Relaxed structures from a DFT study of interstitial O near the interface of Al2O3 on Al0.25Ga0.75N(0001)

They can include metastable forms and reference structures, such as a clean host or a free molecule. Learned potentials proposed many of the starting structures, and made any amorphous part.

A periodic cell (Al71Ga56H4N75O80, charge +2), relaxed in r2SCAN:
286
Lattice="11.4785 0 0 -0.4415 11.47 0 -0.3357 -0.4538 23.5157" pbc="T T T"
N 3.49 0.886 0.019
N 5.58 3.172 0.051
N 2.529 3.995 0.119
N 10.949 4.792 0.106
N 7.845 5.49 0.068
N 0.8 10.091 0.062
N 0.354 1.68 0.194
N 8.72 2.397 0.158
N 4.715 6.287 0.191
N 6.922 8.591 0.189
N 6.535 0.16 0.321
N 1.736 7.077 0.27
N 10.043 7.841 0.327
N 3.947 9.33 0.253
N 9.112 10.922 0.333
Al 5.172 1.449 0.727
Ga 2.179 2.174 0.717
Ga 10.476 3.004 0.74
Ga 7.348 3.718 0.684
Ga 4.318 4.469 0.753
Ga 1.218 5.254 0.794
Ga 9.573 6 0.802
Ga 6.539 6.762 0.769
Al 3.488 7.571 0.83
Ga 0.356 8.351 0.843
Ga 2.562 10.621 0.751
Ga 10.955 11.336 0.801
Al 8.28 0.715 0.883
Ga 8.668 9.09 0.892
Al 5.664 9.833 0.857
N 5.173 1.378 2.681
N 2.153 2.156 2.697
N 10.519 2.958 2.701
N 7.4 3.713 2.688
N 4.317 4.477 2.718
N 6.527 6.78 2.729
N 3.401 7.543 2.723
N 2.551 10.657 2.718
N 10.953 11.361 2.749
N 8.242 0.67 2.768
N 1.242 5.291 2.75
N 9.617 6.002 2.759
N 0.398 8.296 2.788
N 8.731 9.078 2.813
N 5.663 9.878 2.752
Al 6.505 0.168 3.34
Al 3.441 0.917 3.329
Ga 8.742 2.465 3.344
Ga 5.639 3.179 3.309
Ga 2.548 3.958 3.334
Ga 7.84 5.486 3.349
Ga 4.755 6.268 3.339
Ga 3.863 9.347 3.327
Ga 0.37 1.685 3.35
Ga 10.956 4.732 3.373
Al 1.685 7.03 3.365
Ga 10.078 7.793 3.373
Ga 6.961 8.558 3.385
Ga 0.812 10.102 3.391
Ga 9.173 10.876 3.381
N 6.529 0.152 5.26
N 3.409 0.877 5.253
N 0.323 1.703 5.315
N 8.797 2.463 5.309
N 5.653 3.197 5.275
N 2.551 3.954 5.291
N 10.938 4.687 5.335
N 7.824 5.517 5.305
N 4.801 6.29 5.299
N 1.667 7.014 5.265
N 10.044 7.818 5.328
N 7.004 8.526 5.34
N 3.832 9.36 5.284
N 0.834 10.109 5.343
N 9.187 10.816 5.341
Ga 8.32 0.669 5.883
Ga 5.168 1.422 5.872
Ga 2.105 2.172 5.947
Al 10.52 2.943 5.942
Ga 7.425 3.713 5.91
Ga 4.323 4.488 5.883
Ga 1.231 5.236 5.941
Ga 9.617 6.007 5.912
Al 6.539 6.771 5.892
Ga 3.428 7.551 5.898
Ga 0.354 8.308 5.929
Al 8.746 9.062 5.918
Ga 5.63 9.804 5.85
Al 2.557 10.613 5.923
Ga -0.076 -0.101 5.958
N 4.283 4.461 7.829
N 6.544 6.759 7.781
N 8.761 9.074 7.82
N 5.581 9.786 7.814
N 2.585 10.588 7.834
N -0.048 -0.072 7.925
N 8.311 0.689 7.877
N 5.182 1.414 7.856
N 2.083 2.197 7.936
N 10.518 2.886 7.856
N 7.451 3.67 7.872
N 1.267 5.199 7.919
N 9.63 5.991 7.859
N 3.434 7.583 7.85
N 0.358 8.298 7.882
Ga 6.527 0.11 8.198
Ga 5.645 3.213 8.436
Ga 4.765 6.27 8.398
Ga 6.983 8.552 8.414
Ga 3.419 0.896 8.534
Al 0.348 1.669 8.544
Al 8.773 2.44 8.452
Al 2.584 3.945 8.482
Ga 10.926 4.705 8.498
Ga 7.858 5.493 8.462
Ga 1.682 7.026 8.496
Ga 10.072 7.77 8.503
Al 3.842 9.326 8.458
Ga 0.82 10.073 8.537
Ga 9.209 10.852 8.492
O 5.959 11.168 10.142
N 8.85 2.527 10.343
N 4.775 6.268 10.318
N 5.615 3.296 10.376
N 2.666 3.964 10.4
N 7.843 5.5 10.417
N 6.963 8.587 10.352
N 3.814 9.325 10.365
N 9.224 10.858 10.444
N 3.404 0.877 10.521
N 0.314 1.67 10.501
N 10.906 4.712 10.472
N 1.681 7.011 10.47
N 10.071 7.751 10.451
N 0.873 10.034 10.506
Ga 7.424 3.704 10.936
Ga 1.252 5.195 10.902
Al 4.38 4.581 10.991
Ga 6.52 6.772 10.98
Ga 3.458 7.523 11.003
Ga 8.75 9.076 11.006
Al 5.539 9.593 10.992
N 6.657 0.684 11.062
Ga 2.075 2.226 11.101
Al 10.524 2.972 11.062
Al 2.57 10.572 11.144
Ga -0.025 -0.203 11.194
Ga 8.581 0.796 11.18
Ga 4.994 1.682 11.217
Ga 9.562 6.004 11.187
Ga 0.344 8.248 11.152
H 8.915 0.826 12.689
O 4.799 4.803 12.725
O 1.195 5.039 12.732
O 6.611 7.327 12.722
O 5.356 9.861 12.698
O 7.328 3.305 12.757
O 3.872 7.42 12.798
O 9.065 8.96 12.823
O 10.418 3.04 12.876
O 2.622 10.791 12.937
O 4.634 2.152 12.97
O 1.829 2.476 12.998
O 9.014 6.095 13.011
O -0.226 10.736 12.989
O 0.237 7.895 13.052
Al 8.171 7.638 13.574
Al 8.784 2.865 13.747
Al 5.684 3.462 13.67
Al 0.496 3.642 13.703
Al 5.322 8.223 13.728
Al 0.842 6.407 13.809
Al 4.206 10.693 13.816
Al 3.973 5.962 13.865
Al 10.581 9.208 13.96
Al 3.217 2.315 14.1
Al 1.581 -0.267 14.212
O 8.648 1.291 14.615
O -0.35 5.323 14.593
O 2.389 6.205 14.694
O 5.514 0.406 14.791
Al 9.34 5.697 14.818
O 6.966 8.548 14.755
O 4.08 3.764 14.856
O 5.112 6.746 14.934
O 4.268 9.284 14.863
O 0.397 0.831 15.048
O 3.033 0.799 15.045
O 9.621 7.6 14.982
O 6.622 2.947 15.124
O 9.011 3.945 15.064
O 0.748 9.689 15.131
O 9.458 10.202 15.108
Al 10.138 0.454 15.275
Al 7.003 1.1 15.441
O 0.923 3.371 15.416
O 7.531 5.857 15.511
Al 7.99 9.549 15.849
Al 6.518 7.23 16.035
Al 7.486 4.158 16.201
Al 4.473 0.782 16.349
Al -0.099 4.761 16.354
O 7.253 11.024 16.402
Al 2.337 6.398 16.459
Al 0.548 1.942 16.553
Al 4.345 3.953 16.617
Al 4.032 9.046 16.563
O 2.507 8.142 16.743
O 10.287 1.304 16.783
O 9.746 5.693 16.804
Al 0.986 9.156 16.786
O 0.711 6.192 16.885
Al 9.663 7.481 16.915
O 6.12 1.339 17.035
O 7.991 8.168 16.977
O 3.818 2.335 17.105
O 5.307 7.955 17.228
O 5.93 4.491 17.253
O 3.252 5.176 17.337
O 10.799 8.809 17.299
O 3.932 10.682 17.283
O -0.209 3.422 17.547
O 8.476 3.722 17.677
Al 7.145 0.3 17.933
O 1.515 1.343 17.985
Al 9.59 2.401 17.961
O 1.563 9.835 18.377
Al 9.076 5.264 18.565
O 8.464 1.123 18.658
Al 3.256 2.255 18.786
O 9.725 7.116 18.852
Al 5.061 7.597 18.954
Al 10.273 9.238 18.974
Al 1.513 -0.058 19.109
Al 5.887 4.573 19.079
O 5.886 10.713 19.084
O 2.101 3.605 19.216
O 8.671 10.036 19.21
Al 4.069 10.588 19.212
O -0.641 10.949 19.182
Al 0.273 3.368 19.336
Al 2.91 5.244 19.263
O 4.641 5.938 19.35
O 3.735 8.747 19.263
O 1.675 6.582 19.364
O 3.394 0.553 19.464
O 10.542 2.075 19.48
O 4.789 3.199 19.522
O 10.64 4.848 19.503
Al 1.937 8.386 19.528
Al 9.83 0.405 19.565
O 7.53 5.14 19.587
Al -0.186 6.588 19.694
Al 7.096 9.618 19.726
O 6.496 8.02 19.807
O 0.106 8.447 19.953
O 1.574 -0.327 21.024
O 6.692 1.98 21.242
O 0.536 3.518 21.22
O 3.025 5.047 21.183
O 3.975 10.544 21.19
O 9.283 0.534 21.296
O 2.039 8.601 21.348
O 3.405 2.213 21.44
Al 5.206 2.854 21.388
O 5.788 4.671 21.417
Al 3.177 0.387 21.548
O 8.921 3.764 21.473
Al 7.587 5.051 21.509
O 10.813 6.294 21.458
O 7.219 9.687 21.5
O 8.012 6.847 21.613
O 4.818 7.57 21.601
O 10.01 9.204 21.626
Al 0.464 9.528 21.623
Al 2.228 3.556 21.746
Al 10.583 4.467 21.693
Al 6.619 7.999 21.75
Al 8.324 2.038 21.77
Al 4.464 5.82 21.827
Al 3.664 8.933 21.898
Al 9.623 7.464 22.012
Al 8.736 10.4 22.026
H 0.015 1.202 22.687
H 6.228 -0.311 22.81
H 1.361 6.645 22.764

A periodic cell (Al71Ga56H4N75O80, charge +2), relaxed in r2SCAN:
286
Lattice="11.4785 0 0 -0.4415 11.47 0 -0.3357 -0.4538 23.5157" pbc="T T T"
N 3.502 0.894 0.026
N 2.536 3.997 0.127
N 10.945 4.788 0.101
N 7.842 5.491 0.083
N 0.799 10.096 0.058
N 0.364 1.68 0.199
N 8.72 2.397 0.177
N 4.711 6.289 0.205
N 6.922 8.587 0.188
N 3.948 9.335 0.247
N 6.536 0.152 0.338
N 1.736 7.079 0.267
N 10.041 7.844 0.319
N 9.111 10.923 0.333
N 5.609 3.166 0.398
Ga 2.186 2.174 0.736
Ga 10.488 3 0.748
Al 5.168 1.394 0.803
Ga 7.403 3.73 0.751
Ga 4.296 4.494 0.802
Ga 1.212 5.255 0.795
Ga 9.581 6.004 0.803
Ga 6.54 6.763 0.784
Al 3.483 7.582 0.837
Ga 0.356 8.352 0.84
Ga 2.561 10.62 0.757
Ga 10.956 11.336 0.806
Al 8.282 0.709 0.899
Ga 8.669 9.089 0.898
Al 5.666 9.822 0.866
N 5.173 1.36 2.734
N 2.161 2.156 2.71
N 10.523 2.956 2.706
N 1.242 5.293 2.749
N 6.529 6.784 2.742
N 3.403 7.551 2.727
N 2.556 10.659 2.722
N 8.245 0.668 2.779
N 7.414 3.715 2.751
N 4.315 4.483 2.768
N 9.62 6.002 2.759
N 0.401 8.295 2.783
N 8.732 9.076 2.816
N 5.667 9.876 2.754
N 10.956 11.359 2.75
Ga 5.639 3.171 3.338
Ga 3.873 9.355 3.348
Al 6.515 0.154 3.367
Al 3.436 0.911 3.362
Ga 0.372 1.682 3.353
Ga 8.758 2.45 3.37
Ga 2.534 3.963 3.35
Ga 10.956 4.735 3.377
Ga 7.848 5.505 3.37
Ga 4.756 6.289 3.359
Al 1.688 7.034 3.366
Ga 10.083 7.795 3.373
Ga 6.961 8.567 3.403
Ga 0.816 10.099 3.391
Ga 9.177 10.872 3.39
N 6.536 0.152 5.268
N 3.417 0.878 5.278
N 0.327 1.703 5.313
N 8.797 2.451 5.328
N 5.653 3.19 5.302
N 2.553 3.96 5.3
N 10.943 4.684 5.337
N 7.829 5.518 5.319
N 4.807 6.297 5.313
N 1.679 7.018 5.266
N 10.055 7.811 5.325
N 3.855 9.37 5.301
N 0.847 10.104 5.34
N 9.194 10.811 5.345
N 7.006 8.535 5.354
Ga -0.064 -0.105 5.947
Ga 8.31 0.648 5.916
Ga 5.188 1.403 5.919
Ga 2.107 2.176 5.95
Al 10.523 2.939 5.948
Ga 7.428 3.709 5.923
Ga 4.326 4.492 5.892
Ga 1.233 5.244 5.948
Ga 9.626 6.004 5.919
Al 6.546 6.78 5.902
Ga 3.436 7.567 5.911
Ga 0.364 8.307 5.931
Al 8.755 9.053 5.915
Ga 5.649 9.83 5.915
Al 2.568 10.609 5.935
N 4.28 4.479 7.831
N 6.56 6.76 7.786
N 8.787 9.05 7.81
N 2.602 10.588 7.839
N -0.015 -0.079 7.906
N 8.326 0.66 7.881
N 5.184 1.41 7.895
N 2.072 2.215 7.926
N 10.513 2.879 7.859
N 7.454 3.659 7.878
N 1.269 5.211 7.922
N 9.638 5.978 7.86
N 3.454 7.61 7.86
N 0.375 8.294 7.88
N 5.623 9.829 7.869
Ga 5.635 3.221 8.438
Ga 4.777 6.289 8.399
Ga 7.005 8.557 8.425
Ga 6.537 0.149 8.458
Ga 3.396 0.907 8.52
Al 0.344 1.665 8.534
Al 8.769 2.412 8.453
Al 2.583 3.958 8.482
Ga 10.932 4.694 8.503
Ga 7.866 5.482 8.47
Ga 1.706 7.036 8.506
Ga 10.094 7.753 8.502
Al 3.887 9.354 8.483
Ga 0.845 10.065 8.539
Ga 9.246 10.826 8.456
N 8.791 2.409 10.345
N 4.793 6.305 10.309
N 6.813 -0.075 10.421
N 5.584 3.316 10.366
N 2.662 3.979 10.398
N 7.85 5.455 10.418
N 10.12 7.696 10.448
N 7.025 8.566 10.356
N 3.915 9.402 10.385
N 9.363 10.768 10.39
N 3.291 0.903 10.489
N 0.279 1.655 10.482
N 10.906 4.666 10.471
N 1.728 7.021 10.475
N 0.926 10.008 10.503
Ga 7.404 3.643 10.921
Ga 1.25 5.207 10.899
Al 10.466 2.921 11.042
Al 4.383 4.625 10.973
Ga 6.546 6.758 10.98
Ga 3.512 7.577 11.019
Ga 8.817 9.027 10.988
Al 5.685 9.702 11.007
Ga 8.548 0.596 11.054
Ga 2.003 2.257 11.086
Al 2.607 10.592 11.143
Ga 4.812 1.784 11.172
Ga 9.572 5.963 11.181
Ga 0.379 8.236 11.152
Ga -0.411 11.248 11.179
O 6.169 0.612 11.505
H 8.681 0.591 12.585
O 4.821 4.824 12.695
O 1.175 5.05 12.73
O 6.626 7.255 12.732
O 5.41 9.728 12.725
O 7.322 3.33 12.753
O 3.853 7.367 12.817
O 9.083 8.941 12.815
O 10.383 3.016 12.858
O 2.668 10.797 12.934
O 4.553 2.216 12.966
O 1.771 2.492 12.983
O 9.046 6.088 13.006
O -0.194 10.731 12.979
O 0.25 7.908 13.056
Al 5.678 3.476 13.613
Al 8.175 7.62 13.563
Al 8.764 2.859 13.721
Al 0.453 3.651 13.686
Al 5.316 8.152 13.715
Al 0.837 6.416 13.807
Al 4.271 10.633 13.758
Al 3.95 5.893 13.897
Al 10.59 9.212 13.947
Al 3.157 2.377 14.093
Al 1.593 -0.246 14.208
O 8.618 1.293 14.587
O -0.352 5.321 14.599
O 5.486 0.396 14.748
O 2.361 6.223 14.716
O 6.972 8.516 14.749
O 4.003 3.889 14.813
Al 9.343 5.694 14.805
O 5.103 6.708 14.949
O 4.266 9.257 14.856
O 0.359 0.834 15.024
O 2.977 0.86 15.041
O 9.002 3.934 15.047
O 9.642 7.596 14.986
O 6.563 2.961 15.103
O 0.761 9.718 15.144
O 9.452 10.197 15.092
Al 10.1 0.454 15.249
Al 6.976 1.099 15.392
O 0.906 3.368 15.403
O 7.55 5.867 15.479
Al 7.984 9.534 15.828
Al 6.514 7.217 16.024
Al 7.483 4.164 16.15
Al 4.452 0.779 16.28
Al -0.106 4.757 16.354
O 7.241 11.015 16.369
Al 0.511 1.935 16.513
Al 2.311 6.412 16.472
Al 4.021 9.047 16.546
Al 4.334 3.999 16.564
O 10.259 1.294 16.771
O 9.739 5.689 16.806
O 2.49 8.151 16.771
Al 0.983 9.188 16.794
O 0.699 6.172 16.93
Al 9.668 7.485 16.901
O 6.099 1.329 16.993
O 3.81 2.365 17.008
O 7.996 8.166 16.977
O 5.925 4.563 17.166
O 5.305 7.968 17.221
O 3.243 5.188 17.34
O 10.802 8.817 17.309
O 3.902 10.696 17.258
O -0.228 3.409 17.537
O 8.444 3.725 17.661
Al 7.129 0.294 17.89
Al 9.565 2.4 17.944
O 1.515 1.337 17.953
O 1.562 9.859 18.395
Al 9.067 5.269 18.548
O 8.431 1.128 18.649
Al 3.126 2.224 18.619
O 9.721 7.119 18.854
Al 5.054 7.624 18.944
Al 5.893 4.648 18.956
Al 10.257 9.236 18.981
Al 1.495 -0.052 19.13
O 5.867 10.727 19.064
O 2.085 3.597 19.188
Al 2.912 5.243 19.245
O 8.655 10.048 19.211
Al 4.045 10.608 19.182
O -0.656 10.957 19.203
Al 0.249 3.374 19.33
O 4.647 5.958 19.327
O 3.729 8.764 19.263
O 4.8 3.251 19.36
O 1.678 6.583 19.378
O 3.388 0.605 19.452
O 10.524 2.074 19.469
O 10.622 4.843 19.502
Al 1.933 8.391 19.527
Al 9.799 0.409 19.561
O 7.507 5.146 19.573
Al -0.189 6.588 19.688
Al 7.076 9.639 19.726
O 6.487 8.035 19.808
O 0.103 8.451 19.953
O 1.587 -0.295 21.033
Al 5.184 2.891 21.069
O 0.547 3.521 21.215
O 3.038 5.035 21.16
O 3.971 10.56 21.172
O 9.235 0.544 21.292
O 6.618 1.988 21.336
O 2.038 8.619 21.344
O 5.758 4.629 21.442
O 3.504 2.256 21.475
O 8.896 3.754 21.469
Al 7.563 5.04 21.51
O 10.801 6.288 21.451
O 7.203 9.694 21.503
Al 3.206 0.409 21.559
O 7.996 6.833 21.612
O 4.81 7.561 21.603
O 9.997 9.207 21.617
Al 0.463 9.542 21.624
Al 10.574 4.46 21.692
Al 6.611 8 21.749
Al 8.288 2.04 21.799
Al 2.242 3.562 21.76
Al 4.456 5.813 21.845
Al 3.665 8.944 21.89
Al 9.614 7.462 22.006
Al 8.723 10.403 22.027
H 0.031 1.206 22.692
H 6.213 -0.303 22.827
H 1.361 6.65 22.762

A periodic cell (Al71Ga56H4N75O80, charge +2, net moment 2 μB), relaxed in r2SCAN:
286
Lattice="11.4785 0 0 -0.4415 11.47 0 -0.3357 -0.4538 23.5157" pbc="T T T"
N 3.485 0.885 0.013
N 5.574 3.175 0.043
N 2.525 3.997 0.118
N 10.943 4.793 0.113
N 7.837 5.492 0.068
N 0.794 10.089 0.056
N 0.349 1.681 0.195
N 8.716 2.396 0.156
N 4.708 6.287 0.196
N 6.914 8.591 0.19
N 6.531 0.162 0.324
N 1.729 7.079 0.27
N 10.034 7.842 0.326
N 3.943 9.327 0.252
N 9.108 10.921 0.336
Al 5.168 1.455 0.721
Ga 2.174 2.178 0.711
Ga 10.47 3.006 0.741
Ga 7.344 3.718 0.682
Ga 2.556 10.621 0.744
Ga 4.316 4.463 0.757
Ga 1.215 5.252 0.793
Ga 9.565 5.999 0.802
Ga 6.533 6.759 0.772
Al 3.48 7.568 0.831
Ga 0.349 8.35 0.84
Ga 10.952 11.337 0.797
Al 8.277 0.718 0.883
Ga 8.662 9.09 0.894
Al 5.659 9.835 0.857
N 5.163 1.39 2.678
N 2.145 2.17 2.692
N 10.509 2.97 2.704
N 7.393 3.725 2.692
N 4.31 4.489 2.724
N 6.516 6.794 2.735
N 3.39 7.551 2.723
N 2.541 10.665 2.708
N 10.944 11.371 2.749
N 8.233 0.682 2.773
N 1.234 5.301 2.751
N 9.604 6.013 2.763
N 0.387 8.303 2.787
N 8.721 9.09 2.818
N 5.652 9.89 2.752
Al 6.493 0.181 3.33
Al 3.427 0.927 3.312
Ga 0.361 1.7 3.334
Ga 8.733 2.48 3.34
Ga 5.632 3.195 3.302
Ga 2.543 3.975 3.327
Ga 7.826 5.502 3.348
Ga 4.746 6.281 3.339
Ga 3.851 9.356 3.317
Ga 10.947 4.75 3.361
Al 1.675 7.041 3.358
Ga 10.065 7.804 3.368
Ga 6.949 8.572 3.386
Ga 0.803 10.109 3.377
Ga 9.164 10.888 3.375
N 3.382 0.887 5.235
N 6.51 0.172 5.261
N 0.312 1.725 5.306
N 8.788 2.477 5.324
N 5.645 3.215 5.275
N 2.545 3.976 5.293
N 10.929 4.714 5.33
N 7.809 5.542 5.315
N 4.795 6.313 5.309
N 1.656 7.032 5.263
N 10.03 7.839 5.333
N 6.994 8.557 5.349
N 3.817 9.374 5.273
N 0.822 10.118 5.335
N 9.177 10.842 5.353
Ga 5.143 1.437 5.847
Ga 5.61 9.833 5.849
Ga -0.07 -0.078 5.928
Ga 8.282 0.679 5.862
Ga 2.094 2.197 5.923
Al 10.521 2.973 5.923
Ga 7.413 3.735 5.897
Ga 4.319 4.507 5.879
Ga 1.224 5.255 5.93
Ga 9.606 6.026 5.903
Al 6.529 6.804 5.899
Ga 3.418 7.568 5.892
Ga 0.343 8.321 5.919
Al 8.734 9.085 5.91
Al 2.546 10.622 5.902
N 5.024 1.488 7.795
N 10.558 2.963 7.847
N 4.287 4.489 7.834
N 6.539 6.817 7.801
N 8.756 9.109 7.831
N 5.496 9.737 7.787
N 2.582 10.595 7.825
N 0.034 -0.042 7.909
N 8.566 0.777 7.874
N 2.033 2.254 7.918
N 7.445 3.696 7.875
N 1.267 5.23 7.918
N 9.618 6.012 7.86
N 3.403 7.574 7.856
N 0.342 8.311 7.883
Ga 5.63 3.217 8.42
Ga 4.76 6.292 8.401
Ga 6.954 8.632 8.433
Ga 5.905 -0.002 8.546
Ga 3.297 0.937 8.508
Al 0.34 1.715 8.542
Al 8.853 2.611 8.455
Al 2.583 3.979 8.473
Ga 10.946 4.764 8.504
Ga 7.838 5.542 8.46
Ga 1.666 7.038 8.5
Ga 10.062 7.777 8.505
Al 3.798 9.291 8.465
Ga 0.847 10.068 8.534
Ga 9.398 10.785 8.502
N 7.651 0.512 8.865
N 4.777 6.278 10.328
N 8.842 2.558 10.372
N 5.624 3.24 10.372
N 2.67 3.98 10.394
N 7.815 5.556 10.417
N 6.932 8.759 10.378
N 3.837 9.382 10.38
N 3.343 0.88 10.506
N 0.307 1.692 10.503
N 10.898 4.729 10.482
N 1.688 7.033 10.477
N 10.055 7.768 10.455
N 0.858 10.034 10.502
N 9.293 10.871 10.489
Ga 8.408 0.734 10.628
Ga 7.403 3.755 10.939
Ga 1.256 5.213 10.904
Al 4.394 4.57 10.988
Ga 6.498 6.874 10.965
Ga 3.478 7.557 11.004
Ga 8.75 9.093 11.032
Ga 5.004 1.604 11.111
Ga 2.068 2.257 11.104
Al 10.52 2.984 11.085
Al 5.541 9.825 11.057
Al 2.543 10.571 11.134
Ga 0.007 -0.173 11.226
Ga 9.548 6.02 11.195
Ga 0.337 8.25 11.159
O 6.719 0.328 11.508
H 6.797 0.225 12.478
O 7.327 3.325 12.739
O 4.767 4.758 12.743
O 1.195 5.008 12.728
O 6.585 7.359 12.72
O 3.854 7.436 12.8
O 9.045 8.945 12.84
O 5.257 9.862 12.777
O 4.69 2.056 12.895
O 10.413 2.999 12.886
O 2.552 10.746 12.918
O 1.857 2.445 13.008
O 8.989 6.084 13.017
O 0.226 7.862 13.049
O -0.262 10.712 13.003
Al 8.14 7.622 13.582
Al 5.688 3.401 13.661
Al 0.506 3.613 13.706
Al 5.29 8.254 13.749
Al 8.756 2.872 13.754
Al 3.981 5.989 13.833
Al 0.849 6.378 13.808
Al 4.081 10.706 13.91
Al 3.277 2.197 14.048
Al 10.565 9.149 13.984
Al 1.12 11.126 14.201
O 8.648 1.181 14.36
O -0.355 5.309 14.582
O 2.406 6.157 14.683
O 5.566 0.377 14.778
Al 9.34 5.686 14.823
O 6.954 8.547 14.768
O 4.15 3.579 14.86
O 5.11 6.743 14.925
O 4.21 9.27 14.914
O 3.129 0.653 14.982
O 0.437 0.788 15.048
O 9.616 7.589 14.982
O 6.721 2.893 15.079
O 9.038 3.924 15.079
O 0.736 9.618 15.123
O 9.471 10.181 15.111
Al 10.148 0.442 15.168
Al 7.059 1.06 15.408
O 0.902 3.347 15.414
O 7.525 5.836 15.505
Al 8.006 9.533 15.855
Al 6.513 7.215 16.036
Al 7.496 4.133 16.206
Al -0.11 4.734 16.347
Al 4.529 0.752 16.371
O 7.295 11.032 16.382
Al 0.522 1.922 16.539
Al 2.345 6.354 16.452
O 10.213 1.368 16.643
Al 4.341 3.878 16.617
Al 4.019 9.016 16.616
O 9.743 5.679 16.799
O 2.501 8.096 16.762
Al 0.977 9.108 16.789
O 0.714 6.164 16.859
Al 9.656 7.46 16.931
O 6.162 1.334 17.011
O 7.988 8.15 16.978
O 3.814 2.265 17.125
O 5.929 4.429 17.233
O 5.31 7.924 17.236
O 3.253 5.116 17.312
O 10.79 8.787 17.303
O 3.958 10.667 17.304
O -0.213 3.402 17.546
O 8.477 3.709 17.683
Al 7.166 0.288 17.925
O 1.476 1.297 17.95
Al 9.598 2.386 17.939
O 1.56 9.809 18.363
O 8.492 1.101 18.636
Al 9.075 5.245 18.573
Al 3.287 2.241 18.823
O 9.72 7.096 18.853
Al 5.065 7.575 18.966
Al 10.267 9.217 18.982
Al 1.509 -0.079 19.089
Al 5.889 4.548 19.071
O 5.898 10.713 19.081
O 2.101 3.576 19.208
O 3.739 8.735 19.246
O 8.666 10.018 19.203
Al 4.08 10.578 19.229
O -0.646 10.925 19.175
Al 0.274 3.352 19.335
Al 2.914 5.216 19.26
O 4.641 5.913 19.319
O 1.678 6.559 19.352
O 3.383 0.532 19.459
O 10.555 2.049 19.457
O 4.791 3.183 19.52
O 10.644 4.834 19.493
Al 1.938 8.366 19.521
Al 9.836 0.39 19.572
O 7.524 5.13 19.581
Al -0.186 6.569 19.697
Al 7.096 9.611 19.734
O 6.497 8.013 19.811
O 0.108 8.425 19.948
O 1.57 -0.342 21.014
O 6.702 1.977 21.22
O 0.534 3.51 21.217
O 3.027 5.033 21.174
O 3.974 10.532 21.185
O 9.284 0.526 21.294
O 2.041 8.588 21.339
O 3.401 2.201 21.424
Al 5.22 2.841 21.423
O 5.784 4.666 21.415
Al 3.168 0.376 21.547
O 8.922 3.759 21.47
Al 7.582 5.044 21.516
O 10.807 6.282 21.457
O 7.218 9.681 21.505
O 8.008 6.84 21.61
O 4.812 7.556 21.59
O 10.007 9.195 21.615
Al 0.463 9.518 21.62
Al 10.582 4.457 21.709
Al 8.32 2.032 21.772
Al 2.226 3.546 21.752
Al 4.459 5.807 21.841
Al 6.616 7.991 21.757
Al 3.662 8.921 21.901
Al 9.619 7.456 22.013
Al 8.735 10.394 22.031
H 0.006 1.204 22.688
H 6.229 -0.308 22.813
H 1.356 6.646 22.764
